Calculated properties

PBEsol gives PdFeHf2P2 in P-4m2 an elastic Debye temperature of 338.6 K.
PBEsol predicts that Pd2AgSb in P4/mmm has an elastic Debye temperature of 190.5 K.
PBEsol gives CuIr in I4_1/amd an elastic Debye temperature of 340.9 K.
r2SCAN gives CdGaAsSe in R3m an elastic Debye temperature of 257.8 K.
r2SCAN predicts that Ag4Li in Immm has an elastic Debye temperature of 211.2 K.
PET-OMat-S (machine-learned potential) gives CuLa3 in Imm2 an elastic Debye temperature of 129.0 K.
r2SCAN gives Rb2InH5 in P4/mmm an elastic Debye temperature of 239.2 K.
optPBE-vdW predicts that GaInSe2 in P4/mmm has an elastic Debye temperature of 197.0 K.